Calculated properties

Crystal & Space group & System & Theory & Result & experimental value \\
\hline
InTe & P$\bar{6}$m2 & - & PBE+D3(BJ) & lattice parameter a 4.310 Å; length of lattice vector c 17.30 Å; D$_{calc}$ 5.787 g cm⁻³; avg. NN distance r$_{NN}$ 2.815 Å; shortest Te nearest-neighbour distance 2.851 Å; longest Te–X distance (X = first-shell neighbor) 2.853 Å & InTe (tetragonal, I4/mcm): density = 6.29 g/cm³ \\
LaNiHgSi & Cmmm & +1% (001) biaxial strain & PBE & lattice parameter a 4.279 Å; lattice parameter b 18.02 Å; length of lattice vector c 4.369 Å; D$_{calc}$ 8.406 g cm⁻³; avg. NN distance r$_{NN}$ 2.607 Å; shortest Si nearest-neighbour distance 2.244 Å & - \\